RbSnH [P21/m] / PET-MAD-S 1.6 (machine-learned potential) / softest optical mode frequency at q = 0 (negative if unstable): 60.74 cm⁻¹
NaIrSe2 [P-3m1] / PET-OMat-S (machine-learned potential) / softest optical mode frequency at q = 0 (negative if unstable): 108.0 cm⁻¹ / lattice thermal conductivity at 300 K, averaged over x, y and z: 8.059 W/mK / lattice contribution to the thermal conductivity normal to the c axis at 300 K: 11.44 W/mK / c-axis lattice thermal conductivity at 300 K: 1.295 W/mK / orientation-averaged phonon thermal conductivity at 300 K for isotopically pure material: 8.177 W/mK
Fe6ZnSi [P4/mmm] / HISS (remark: doubtful: the run may have ended in a false, metastable or unconverged electronic or spin state) / softest optical mode frequency at q = 0 (negative if unstable): -352.5 cm⁻¹
MnTiF6 [Fm-3m], +1% uniaxial strain along [111] / GGA-PBEsol / softest optical mode frequency at q = 0 (negative if unstable): -26.49 cm⁻¹